{"compound": "Ru(0001) with a 0.25 ML p(2×2) O overlayer in hcp hollow sites", "system": "reaction Pt(MeCp)Me3 → Pt(MeCp)Me2* + Me* (dissociative adsorption), surface supercell of 1.01 nm²", "method": "RPBE//r²SCAN+rVV10", "remark": "not checked against measurements", "E_ads of the unreacted molecule (negative = bound) [eV]": 0.34, "product energy referenced to the separated reactants [eV]": 1.26, "E_rxn at the most stable site found (product vs. separated reactants) [eV]": 0.73}
{"compound": "α-cristobalite SiO₂(101) with 4.9 Q3 silanols (single Si-OH) per nm²", "system": "reaction O-Hf(C5H5)(NMe2)2* + H2S → O-Hf(C5H5)(NMe2)(SH)* + HNMe2 (co-reactant's ligand exchange; following O-H* + HfCp(NMe2)3 → O-Hf(C5H5)(NMe2)2* + HNMe2; the grafted Hf is bonded to one O of the surface), surface supercell of 1.63 nm²", "method": "r²SCAN+rVV10", "remark": "not checked against measurements", "E_ads of the unreacted molecule (negative = bound) [eV]": -0.45, "reaction energy with both reactants and products at infinite separation [eV]": -0.20, "overall reaction energy at the best site found, separated reactants to separated products [eV]": -0.40, "energy of reaction from isolated reactants to adsorbed products, before any product desorbs [eV]": -0.69, "desorption energy of the gaseous product [eV]": 0.49}
{"compound": "H/Si(001)-(2×1), H-covered everywhere but the reaction site", "system": "reaction SiHCl3(g) → SiHCl2* + Cl* (dissociative adsorption) at the two atoms of one dimer (bare Ge and bare Ge), surface supercell of 2.36 nm²", "method": "HSE06-D3(BJ)//r²SCAN+rVV10", "remark": "not checked against measurements", "E_ads of the unreacted molecule (negative = bound) [eV]": -0.54, "product energy referenced to the separated reactants [eV]": -1.93}
{"compound": "pristine monoclinic ZrO₂(-111)", "system": "etch step CCl4(g) → CCl3 (near the surface, with no covalent bond to it) + Cl (on 1 Zr), where the CCl3 is held as a cation (CCl4 breaking its C-Cl bond), cell area 1.33 nm²", "method": "HSE06-D3(BJ)//r²SCAN+rVV10", "remark": "not checked against measurements", "adsorption energy E_ads prior to reaction, with negative values for exothermic adsorption [eV]": -0.88, "energy of reaction, separated reactants to product [eV]": 0.31}